Relaxed structures from a DFT study of N on O's site near the interface of amorphous Al2O3 on amorphous InGa3Zn2O8

They can include metastable forms and reference structures, such as a clean host or a free molecule. Learned potentials proposed many of the starting structures, and made any amorphous part.

A periodic cell (Al52Ga30In10NO157Zn20, charge +1), relaxed in r2SCAN:
270
Lattice="11 0 0 0 11 0 0 0 25.3497" pbc="T T T"
Ga 8.375 3.865 0.216
O 7.881 9.363 0.244
O 0.32 9.902 0.303
In 2.539 3.891 0.423
Zn 7.551 0.311 0.667
Zn 3.634 0.629 0.678
O 5.604 7.197 0.728
Ga 5.565 5.239 0.946
Ga 9.618 9.087 0.912
Ga 3.491 7.338 1.034
O 8.981 5.433 1.114
O 5.812 3.166 1.215
O 3.707 5.446 1.197
In 10.998 6.184 1.19
O 1.551 7.711 1.215
O 8.994 2.783 1.606
O 3.015 2.263 1.657
Zn 10.936 2.883 1.669
O 0.405 1.005 1.781
O 3.353 10.055 1.754
Zn 1.494 9.68 1.907
O 9.034 10.539 2.141
O 6.29 0.305 2.155
O 0.804 4.481 2.297
O 9.891 7.776 2.299
Ga 6.031 2.039 2.608
Zn 8.326 6.344 2.716
O 6.033 5.481 2.788
O 3.985 7.77 2.853
O 7.307 7.935 3.122
Ga 10.331 0.379 3.155
Zn 8.681 3.576 3.284
Ga 2.806 1.954 3.426
Ga 5.676 7.231 3.422
In 7.342 9.964 3.405
Ga 3.916 9.817 3.485
O 0.427 9.83 3.605
Zn 4.728 4.494 3.761
O 4.631 2.477 3.853
O 0.971 6.739 3.933
Ga 10.72 8.09 3.917
O 7.246 2.375 3.972
Ga 1.276 4.83 4.036
O 2.906 0.305 4.142
O 9.966 1.82 4.303
O 8.743 5.173 4.258
Zn 2.797 7.166 4.38
O 5.508 9.723 4.389
O 1.755 2.948 4.529
O 3.142 5.219 4.681
O 8.61 10.639 4.957
O 3.103 8.893 5.129
Zn 1.682 10.262 5.144
Ga 8.262 1.46 5.261
O 5.375 7.159 5.298
O 5.857 4.246 5.503
Ga 5.482 2.413 5.554
O 10.038 8.036 5.593
Zn 10.668 2.918 5.801
O 0.496 4.699 5.769
Ga 4.871 8.866 6.029
In 7.78 4.965 6.117
O 6.649 1.182 6.267
Zn 4.714 5.696 6.277
O 8.742 2.883 6.497
In 2.37 3.843 6.479
Zn 10.745 6.356 6.479
O 4.03 2.523 6.748
In 8.96 9.445 6.658
O 0.579 10.367 6.669
O 4.633 10.483 7.027
O 6.944 9.019 7.122
O 9.13 5.886 7.349
O 0.906 2.503 7.415
O 1.24 7.141 7.439
Zn 1.522 0.665 7.679
O 3.429 5.245 7.67
Ga 0.788 8.841 7.739
Ga 6.414 10.785 7.661
O 4.316 8.007 7.818
N 6.404 5.395 7.999
O 8.503 0.161 8.078
Ga 4.388 1.921 8.436
In 7.964 2.332 8.441
O 10.055 8.999 8.499
Ga 3.909 9.783 8.632
Zn 2.719 6.957 8.739
O 3.098 0.723 8.848
O 6.093 1.36 8.808
In 6.205 7.656 8.785
O 7.217 4.427 8.899
Ga 4.819 4.928 8.934
O 2.091 9.415 8.883
Zn 9.012 5.241 9.136
Ga 0.316 2.734 9.195
O 9.594 3.274 9.483
O 5.645 9.832 9.481
O 0.177 0.848 9.589
O 4.349 3.311 9.673
Ga 9.504 10.924 9.719
O 1.546 3.95 9.835
O 4.642 6.407 10.021
O 7.793 7.414 10.033
Ga 9.516 7.992 9.972
O 10.118 6.311 10.32
Zn 1.856 10.986 10.292
O 8.211 1.085 10.529
Zn 6.303 0.33 10.617
O 1.996 6.985 10.647
Ga 2.955 3.31 10.898
O 9.792 9.543 11.019
In 0.721 5.418 11.236
O 3.003 9.805 11.28
O 2.356 1.676 11.471
In 9.154 2.608 11.706
Zn 7.816 6.311 11.724
Ga 4.381 6.382 11.844
Ga 2.163 8.331 11.921
O 5.271 1.068 12.071
O 10.968 3.569 12.069
O 8.172 4.468 12.118
O 3.471 4.662 12.063
O 6.053 6.912 12.4
Zn 3.656 0.147 12.514
O 10.261 1.043 12.817
Ga 1.042 1.472 12.813
Ga 9.834 9.138 12.878
O 3.452 7.504 13.011
O 8.491 7.853 12.954
O 0.606 8.356 13.016
O 0.659 5.664 13.324
Ga 6.164 1.884 13.425
O 1.962 -0.001 13.496
Ga 6.735 8.247 13.542
O 8.011 2.117 13.609
O 5.974 3.698 13.663
Zn 4.091 4.123 13.785
Al 7.819 4.111 13.821
O 6.559 10.049 13.766
Al 0.162 4.067 13.868
O 1.38 2.766 14.011
Al 0.712 7.089 14.301
O 9.71 10.035 14.473
Ga 9.431 0.947 14.598
O 9.524 4.018 14.581
O 7.501 5.626 14.781
Al 3.751 7.525 14.858
O 4.204 5.718 15.006
O 5.511 1.37 15.125
O 5.777 7.625 15.093
O 3.415 9.325 15.11
Al 2.04 10.471 15.154
O 2.1 6.842 15.302
Al 6.479 10.85 15.312
O 10.345 7.296 15.352
O 3.309 3.439 15.518
Al 5.883 5.8 15.62
Al 8.781 6.508 15.732
Al 1.513 2.517 15.804
O 0.843 4.303 15.814
O 8.064 0.393 15.912
O 10.565 1.916 15.868
Al 2.539 5.151 15.853
O 2.335 0.961 16.038
Al 9.978 9.007 15.984
O 0.718 9.658 16.044
O 8.287 8.231 16.092
Al 4.816 2.71 16.18
Al 9.842 3.573 16.374
O 5.852 4.138 16.475
O 5.778 9.813 16.526
Al 6.626 8.224 16.747
Al 4.115 9.375 16.759
O 9.041 5.193 16.925
O 8.15 2.883 16.957
O 4.102 7.654 17.011
O 6.736 6.382 17.176
Al 7.371 4.435 17.366
Al 8.037 1.223 17.484
O 2.646 5.306 17.599
O 4.389 1.962 17.675
O 2.961 10.215 17.662
O 1.631 2.589 17.755
Al 1.212 9.637 17.777
Al 2.765 1.044 17.918
Al 2.937 6.979 18.15
O 10.269 9.136 18.097
O 10.411 3.488 18.184
O 1.484 7.972 18.243
O 6.616 0.627 18.34
Al 1.29 4.345 18.366
O 9.45 0.835 18.479
Al 0.012 1.822 18.53
O 6.934 8.549 18.473
O 0.987 0.233 18.576
O 0.221 5.742 18.598
Al 9.558 5.072 18.95
Al 7.342 6.847 18.938
Al 10.844 7.449 18.962
O 7.604 4.793 19.086
O 9.09 6.88 19.078
Al 5.223 1.571 19.223
Al 9.553 10.269 19.345
Al 6.471 10.073 19.395
O 4.814 9.364 19.649
O 3.479 0.956 19.681
O 3.555 6.803 19.773
O 6.061 2.92 20.137
O 1.997 4.247 20.073
O 6.058 6.451 20.1
O 0.572 1.917 20.242
O 8.061 10.097 20.229
Al 1.091 0.169 20.474
Al 6.245 4.709 20.531
O 5.802 0.471 20.633
Al 5.003 7.843 20.637
O 2.201 9.752 20.594
O 9.881 4.715 20.673
O 0.276 7.512 20.686
Al 3.878 10.486 20.678
Al 3.044 5.504 20.828
O 10.543 10.34 20.772
Al 1.416 3.032 21.249
O 4.472 4.612 21.399
Al 6.672 1.821 21.484
Al 0.138 5.836 21.538
Al 1.829 8.158 21.535
O 6.349 8.602 21.611
O 1.894 6.255 21.928
O 3.691 8.194 21.892
Al 7.717 9.577 21.893
O 8.356 2.345 21.961
O 7.289 4.88 22.036
Al 8.973 4.205 22.138
O 1.109 0.425 22.275
O 2.79 2.455 22.268
O 0.509 3.979 22.388
O 4.014 10.929 22.489
Al 10.735 10.185 22.592
Al 4.234 3.401 22.669
O 9.206 9.059 22.722
O 9.882 6.026 22.785
O 7.217 0.107 22.855
O 5.723 2.461 22.851
O 0.935 8.846 23.046
Al 2.586 0.826 23.05
Al 6.675 5.768 23.449
Al 8.56 1.375 23.459
O 5.101 6.388 23.451
Al 9.343 7.475 23.549
Al 4.307 7.909 23.492
Al 5.483 10.803 23.515
O 10.051 0.476 23.894
O 9.342 3.736 23.934
Al 0.107 3.963 24.062
O 7.675 7.113 24.057
O 5.479 9.147 24.148
O 4.129 3.495 24.434
O 2.183 0.545 24.709
O 2.991 8.016 24.662
Al 5.773 2.595 24.771
O 6.709 4.577 24.835
Al 1.175 8.4 24.786
O 5.203 0.857 24.904
O 7.603 1.926 24.863
O 1.005 5.162 24.977
O 10.377 7.715 24.982
O 0.584 2.598 25.088
Al 6.662 8.196 25.072
Al 0.476 0.753 25.243

A periodic cell (Al52Ga30In10NO157Zn20, charge +2, net moment 1 μB), relaxed in r2SCAN:
270
Lattice="11 0 0 0 11 0 0 0 25.3497" pbc="T T T"
Ga 8.382 3.856 0.191
O 7.879 9.37 0.251
O 0.292 9.903 0.293
In 2.522 3.911 0.442
Zn 7.596 0.338 0.739
Zn 3.598 0.682 0.703
O 5.653 7.179 0.811
Ga 9.599 9.083 0.949
Ga 5.558 5.216 0.977
Ga 3.413 7.327 1.047
O 8.959 5.415 1.131
O 5.776 3.179 1.218
O 3.698 5.462 1.196
In 10.976 6.174 1.237
O 1.506 7.722 1.225
O 9.029 2.755 1.543
O 2.983 2.3 1.692
Zn 10.974 2.871 1.674
O 0.393 0.985 1.756
O 3.309 10.108 1.757
Zn 1.459 9.716 1.913
O 6.29 0.339 2.19
O 9.002 10.542 2.153
O 0.804 4.475 2.33
O 9.875 7.772 2.341
Ga 6.036 2.08 2.63
Zn 8.31 6.385 2.726
O 6.024 5.479 2.826
O 3.927 7.821 2.811
Ga 10.319 0.374 3.142
Zn 8.75 3.611 3.197
O 7.279 7.966 3.172
Ga 5.627 7.267 3.3
Ga 2.806 2.006 3.468
Ga 3.859 9.87 3.483
In 7.298 9.992 3.475
O 0.391 9.827 3.611
O 4.645 2.518 3.885
O 7.304 2.455 3.923
Zn 4.761 4.544 3.884
O 1.004 6.733 3.921
Ga 10.735 8.062 3.963
Ga 1.279 4.837 4.085
O 2.857 0.349 4.157
O 8.854 5.188 4.201
O 10.025 1.846 4.255
Zn 2.845 7.145 4.405
O 5.432 9.801 4.432
O 1.741 2.958 4.59
O 3.14 5.192 4.748
O 8.641 10.682 4.95
O 2.975 8.938 5.093
Zn 1.6 10.339 5.149
Ga 8.325 1.523 5.191
O 5.116 7.236 5.158
Ga 5.468 2.45 5.588
O 5.933 4.244 5.614
O 10.076 8.013 5.653
Zn 10.778 2.892 5.799
O 0.557 4.723 5.848
In 7.944 4.915 6.05
Ga 4.659 8.89 6.004
O 6.683 1.215 6.178
Zn 4.948 5.819 6.367
O 8.816 2.872 6.455
In 2.462 3.899 6.542
Zn 10.793 6.359 6.594
In 9.126 9.574 6.695
O 0.571 10.311 6.729
O 4.028 2.457 6.768
O 4.579 10.475 7.056
O 7.104 9.185 7.245
N 6.717 6.354 7.29
O 9.232 5.705 7.448
Ga 6.371 10.843 7.427
O 0.946 2.514 7.455
O 1.381 7.061 7.493
Zn 1.452 0.652 7.764
O 3.813 5.118 7.759
O 4.278 8.056 7.812
Ga 0.867 8.758 7.794
O 8.779 0.287 8.069
In 7.979 2.291 8.399
Ga 4.399 1.845 8.452
O 10.117 8.882 8.481
O 6.109 1.195 8.744
O 6.984 4.167 8.724
Zn 2.945 6.79 8.675
Ga 3.865 9.785 8.713
O 3.083 0.698 8.895
In 6.225 7.857 8.855
Ga 5.251 4.691 9.043
O 2.048 9.434 8.985
Ga 0.287 2.806 9.207
Zn 8.774 5.248 9.243
O 9.54 3.297 9.492
O 0.195 0.92 9.682
O 4.433 3.174 9.74
O 5.492 9.703 9.697
O 1.613 3.967 9.788
Ga 9.533 10.975 9.768
O 4.967 6.266 9.934
Ga 9.557 7.927 9.947
O 7.873 7.174 9.954
O 10.263 6.291 10.257
Zn 1.839 0.034 10.362
Zn 6.277 0.271 10.611
O 8.17 1.048 10.562
O 2.387 6.927 10.704
Ga 2.998 3.295 10.873
O 9.741 9.515 10.985
In 0.864 5.453 11.167
O 2.988 9.863 11.344
O 2.367 1.721 11.547
In 9.101 2.615 11.652
Ga 4.269 6.442 11.694
Zn 7.705 6.326 11.774
O 10.952 3.576 11.931
O 3.462 4.681 12.021
Ga 2.205 8.373 11.959
O 5.267 1.08 12.064
O 8.159 4.489 12.118
O 5.951 7.008 12.334
Zn 3.646 0.204 12.562
O 10.244 1.12 12.827
Ga 1.03 1.531 12.85
Ga 9.794 9.112 12.834
O 8.422 7.865 12.942
O 0.588 8.324 12.951
O 3.435 7.506 13.055
O 0.681 5.644 13.275
Ga 6.146 1.905 13.411
O 1.921 0.05 13.527
Ga 6.653 8.29 13.508
O 7.995 2.159 13.62
Al 0.04 4.069 13.648
O 5.954 3.72 13.659
Al 7.798 4.112 13.822
Zn 4.087 4.204 13.757
O 6.53 10.086 13.764
O 1.258 2.868 14.064
Al 0.719 7.068 14.254
O 9.7 10.047 14.41
Ga 9.414 0.974 14.586
O 9.541 4.074 14.574
O 7.484 5.627 14.778
Al 3.728 7.53 14.876
O 4.194 5.733 15.038
O 5.499 1.394 15.118
O 5.777 7.641 15.092
O 3.374 9.343 15.106
Al 2.001 10.49 15.17
O 2.067 6.819 15.31
O 10.33 7.3 15.276
Al 6.465 10.88 15.31
O 3.278 3.456 15.495
Al 5.874 5.815 15.627
Al 8.78 6.506 15.7
Al 1.449 2.529 15.841
O 8.066 0.395 15.905
O 10.537 1.927 15.882
Al 2.546 5.149 15.889
Al 9.956 9.011 15.89
O 2.299 0.98 16.044
O 8.299 8.232 16.091
O 0.669 9.67 16.057
Al 4.791 2.734 16.158
O 0.849 4.296 16.151
Al 9.872 3.606 16.385
O 5.842 4.15 16.478
O 5.768 9.835 16.525
Al 6.628 8.242 16.73
Al 4.098 9.409 16.738
O 8.155 2.899 16.938
O 9.044 5.22 16.928
O 4.086 7.687 16.982
O 6.73 6.398 17.18
Al 7.371 4.443 17.353
Al 8.046 1.239 17.474
O 2.687 5.334 17.633
O 4.369 1.97 17.65
O 2.928 10.216 17.66
O 1.598 2.533 17.813
Al 1.173 9.636 17.79
Al 2.745 1.048 17.921
Al 2.947 7.011 18.134
O 10.364 3.478 18.236
Al 1.241 4.344 18.226
O 10.26 9.111 18.156
O 6.616 0.65 18.337
O 1.465 7.964 18.254
O 9.431 0.825 18.503
O 6.945 8.565 18.46
O 0.955 0.207 18.625
Al 10.993 1.817 18.581
O 0.197 5.733 18.681
Al 7.328 6.858 18.932
Al 10.808 7.445 18.903
Al 9.528 5.035 19.002
O 7.593 4.787 19.084
Al 5.207 1.593 19.192
O 9.08 6.868 19.153
Al 6.468 10.09 19.369
Al 9.531 10.259 19.372
O 3.472 0.973 19.667
O 4.827 9.365 19.677
O 3.575 6.84 19.751
O 1.971 4.224 20.007
O 6.021 2.933 20.138
O 6.049 6.455 20.095
O 0.527 1.894 20.302
O 8.032 10.092 20.258
Al 1.074 0.15 20.502
Al 6.21 4.718 20.522
O 5.761 0.477 20.62
O 2.236 9.769 20.622
O 9.815 4.639 20.737
Al 3.025 5.483 20.688
O 0.26 7.511 20.709
Al 4.997 7.841 20.659
Al 3.921 10.541 20.681
O 10.546 10.264 20.793
Al 1.438 3.034 21.218
O 4.412 4.634 21.389
Al 6.6 1.818 21.487
Al 0.064 5.713 21.587
Al 1.884 8.258 21.599
O 1.797 6.339 21.713
O 6.326 8.549 21.674
O 3.686 8.143 21.939
Al 7.679 9.549 21.918
O 8.292 2.292 21.966
O 7.229 4.866 22.043
Al 8.842 4.087 22.135
O 2.788 2.429 22.244
O 1.095 0.39 22.302
O 0.63 4.061 22.392
O 4.012 10.913 22.507
Al 10.706 10.179 22.627
Al 4.198 3.418 22.675
O 9.184 9.051 22.736
O 9.897 6.071 22.819
O 7.163 0.07 22.876
O 5.689 2.481 22.852
Al 2.577 0.817 23.061
O 0.917 8.831 23.062
Al 8.492 1.303 23.467
Al 6.653 5.762 23.477
O 5.068 6.349 23.523
Al 4.31 7.886 23.54
Al 9.317 7.483 23.593
Al 5.451 10.777 23.577
O 10.015 0.464 23.886
O 9.342 3.74 23.884
Al 0.105 3.982 24.051
O 7.65 7.107 24.078
O 5.453 9.124 24.211
O 4.092 3.503 24.436
O 2.166 0.551 24.716
O 2.957 7.992 24.669
Al 5.746 2.602 24.777
O 6.708 4.554 24.837
Al 1.135 8.394 24.819
O 5.162 0.875 24.918
O 7.576 1.915 24.861
O 0.983 5.179 24.993
O 10.346 7.714 25.021
O 0.571 2.604 25.061
Al 6.664 8.189 25.124
Al 0.457 0.757 25.236

A periodic cell (Al52Ga30In10NO157Zn20, charge +3), relaxed in r2SCAN:
270
Lattice="11 0 0 0 11 0 0 0 25.3497" pbc="T T T"
Ga 8.415 3.8 0.158
O 7.823 9.365 0.297
O 0.365 9.893 0.304
In 2.563 3.845 0.357
Zn 7.269 0.285 0.577
Zn 3.675 0.648 0.713
O 5.621 7.136 0.748
Ga 9.614 9.119 0.89
Ga 5.679 5.217 0.963
O 8.983 5.387 1.066
Ga 3.513 7.296 1.064
O 5.857 3.2 1.22
In 10.993 6.181 1.165
O 1.577 7.682 1.248
O 3.749 5.34 1.336
O 9.087 2.718 1.523
Zn 0.026 2.889 1.619
O 3.092 2.316 1.72
O 0.476 1.012 1.751
O 3.396 10.081 1.809
Zn 1.54 9.654 1.896
O 9.077 10.486 2.17
O 6.34 0.456 2.286
O 0.782 4.512 2.327
O 9.898 7.776 2.273
Zn 8.343 6.379 2.607
Ga 6.071 2.2 2.709
O 6.003 5.43 2.883
O 3.997 7.726 2.872
Ga 10.378 0.38 3.085
O 7.313 7.904 3.143
Zn 8.843 3.541 3.162
Zn 4.239 4.625 3.222
In 7.363 9.95 3.362
Ga 2.85 2 3.49
Ga 5.688 7.198 3.478
Ga 3.959 9.867 3.533
O 0.472 9.843 3.601
O 4.647 2.724 3.923
Ga 10.684 8.138 3.897
O 0.922 6.777 4.025
O 7.271 2.634 4.081
Ga 1.15 4.88 4.076
O 8.977 5.178 4.074
O 2.993 0.37 4.217
O 9.943 1.798 4.238
Zn 2.748 7.23 4.369
O 5.552 9.707 4.403
O 1.7 2.957 4.548
O 3.093 5.25 4.689
O 8.532 10.648 4.981
O 3.127 8.927 5.139
Zn 1.71 10.3 5.135
Ga 8.24 1.466 5.223
O 5.381 7.182 5.34
Ga 5.512 2.623 5.615
O 9.973 8.065 5.569
Zn 10.774 2.773 5.734
O 0.416 4.681 5.806
In 8.039 4.809 5.835
Zn 4.625 5.69 6.138
Ga 4.901 8.884 6.06
O 6.616 1.258 6.238
O 6.058 4.336 6.155
Zn 10.694 6.394 6.428
O 8.831 2.816 6.502
In 2.32 3.862 6.48
In 8.845 9.41 6.639
O 0.549 10.414 6.622
O 4.007 2.598 6.763
O 4.586 10.519 7.034
O 9.001 5.904 7.249
O 6.832 9.045 7.154
O 0.916 2.495 7.418
O 1.153 7.183 7.416
O 3.371 5.324 7.616
Ga 6.36 10.861 7.596
Zn 1.498 0.654 7.69
Ga 0.699 8.891 7.684
O 4.27 8.058 7.906
O 8.447 0.113 8.058
Ga 4.354 1.922 8.424
In 8.046 2.196 8.412
N 6.329 5.259 8.509
O 9.982 9.03 8.486
Ga 3.838 9.85 8.65
Zn 2.614 7.107 8.72
O 6.088 1.419 8.785
O 3.074 0.719 8.859
O 2.006 9.428 8.856
O 7.213 4.52 8.958
Ga 4.485 4.892 9.002
Zn 9.188 5.265 9.01
In 6.1 7.868 8.978
Ga 0.3 2.743 9.191
O 9.568 3.325 9.388
O 5.578 9.91 9.537
O 0.135 0.854 9.553
O 4.245 3.25 9.723
Ga 9.498 10.879 9.696
O 1.535 3.949 9.833
O 4.697 6.388 10.034
O 7.789 7.334 9.967
Ga 9.489 7.998 9.974
O 10.204 6.348 10.21
Zn 1.798 10.982 10.306
O 8.228 1.109 10.475
Zn 6.289 0.412 10.623
O 2.078 6.966 10.655
Ga 2.869 3.257 10.977
O 9.766 9.535 11.016
In 0.732 5.436 11.243
O 2.993 9.793 11.234
O 2.282 1.617 11.479
In 9.147 2.601 11.728
Zn 7.779 6.316 11.752
Ga 4.343 6.383 11.872
Ga 2.159 8.34 11.936
O 10.943 3.592 12.036
O 5.233 1.093 12.07
O 8.147 4.471 12.085
O 3.442 4.654 12.062
O 6.021 6.975 12.352
Zn 3.663 0.097 12.518
O 10.24 1.019 12.81
Ga 1.025 1.387 12.867
O 8.461 7.867 12.916
Ga 9.823 9.13 12.891
O 3.435 7.514 13.03
O 0.584 8.326 12.984
O 0.673 5.652 13.316
Ga 6.144 1.889 13.433
Ga 6.714 8.269 13.547
O 1.967 10.923 13.499
O 7.995 2.112 13.582
O 5.968 3.708 13.636
Zn 4.09 4.12 13.792
Al 7.81 4.116 13.806
O 6.539 10.071 13.757
Al 0.161 4.055 13.861
O 1.376 2.742 13.985
Al 0.712 7.078 14.299
O 9.716 10.026 14.479
Ga 9.416 0.935 14.609
O 9.514 4.002 14.554
O 7.498 5.634 14.756
Al 3.75 7.524 14.89
O 4.205 5.717 14.997
O 5.502 1.377 15.126
O 5.78 7.625 15.088
O 3.435 9.322 15.12
Al 2.054 10.449 15.181
O 2.094 6.838 15.305
O 10.335 7.288 15.331
Al 6.467 10.855 15.317
O 3.302 3.435 15.509
Al 5.885 5.798 15.618
Al 8.774 6.503 15.732
O 10.562 1.909 15.846
Al 1.51 2.509 15.795
O 0.836 4.292 15.779
Al 2.53 5.145 15.846
O 8.057 0.392 15.907
O 2.336 0.957 16.028
Al 9.986 8.993 15.995
O 8.292 8.231 16.085
O 0.724 9.636 16.051
Al 4.807 2.712 16.188
Al 9.838 3.562 16.364
O 5.855 4.135 16.463
O 5.787 9.808 16.532
Al 6.639 8.223 16.748
Al 4.127 9.368 16.776
O 8.152 2.872 16.947
O 9.044 5.181 16.908
O 4.1 7.641 16.998
O 6.75 6.378 17.166
Al 7.376 4.423 17.36
Al 8.042 1.216 17.487
O 2.647 5.296 17.588
O 4.385 1.958 17.679
O 1.627 2.58 17.747
O 2.96 10.21 17.659
Al 1.213 9.623 17.788
Al 2.763 1.038 17.92
Al 2.944 6.964 18.149
O 10.277 9.123 18.102
O 10.409 3.475 18.179
O 6.619 0.622 18.341
O 1.493 7.959 18.255
Al 1.308 4.331 18.373
O 9.454 0.823 18.48
Al 0.014 1.814 18.54
O 6.948 8.541 18.472
O 0.992 0.225 18.582
O 0.235 5.722 18.616
Al 7.357 6.84 18.933
Al 9.569 5.053 18.952
Al 10.854 7.432 18.972
O 7.61 4.779 19.08
O 9.103 6.861 19.073
Al 5.224 1.562 19.223
Al 6.485 10.069 19.388
Al 9.563 10.257 19.352
O 3.486 0.944 19.686
O 4.833 9.352 19.653
O 3.582 6.792 19.765
O 6.065 2.91 20.137
O 2.043 4.227 20.06
O 6.085 6.449 20.11
O 0.587 1.908 20.25
O 8.069 10.076 20.235
Al 1.106 0.159 20.48
Al 6.262 4.701 20.518
O 5.812 0.457 20.638
Al 5.021 7.833 20.641
O 2.217 9.741 20.602
O 9.89 4.698 20.681
O 0.277 7.501 20.698
Al 3.893 10.475 20.679
Al 3.069 5.495 20.821
O 10.556 10.333 20.78
Al 1.459 3.02 21.235
O 4.499 4.612 21.407
Al 6.682 1.809 21.471
Al 0.16 5.817 21.54
Al 1.843 8.141 21.53
O 6.349 8.59 21.654
O 8.367 2.308 21.948
O 1.919 6.249 21.916
O 3.704 8.175 21.897
Al 7.735 9.553 21.897
O 7.309 4.856 22.028
Al 8.975 4.146 22.112
O 1.13 0.406 22.291
O 2.82 2.436 22.266
O 0.576 3.99 22.367
O 4.038 10.913 22.502
Al 10.757 10.163 22.592
Al 4.261 3.382 22.652
O 9.227 9.042 22.731
O 9.938 5.998 22.825
O 7.243 0.071 22.884
O 5.736 2.425 22.852
Al 2.611 0.812 23.049
O 0.962 8.827 23.057
Al 6.702 5.758 23.429
Al 8.587 1.351 23.457
O 5.126 6.373 23.488
Al 9.37 7.455 23.546
Al 4.313 7.883 23.493
Al 5.506 10.767 23.506
O 10.083 0.462 23.905
O 9.391 3.678 23.892
Al 0.142 3.986 24.026
O 7.699 7.1 24.063
O 5.462 9.125 24.183
O 4.167 3.474 24.429
O 2.25 0.559 24.727
O 3.01 7.951 24.692
O 7.618 1.944 24.842
Al 5.82 2.606 24.75
O 6.745 4.55 24.803
Al 1.195 8.379 24.79
O 5.306 0.813 24.957
O 1.044 5.163 24.982
O 10.382 7.723 24.993
O 0.664 2.61 25.05
Al 6.659 8.16 25.066
Al 0.518 0.743 25.215
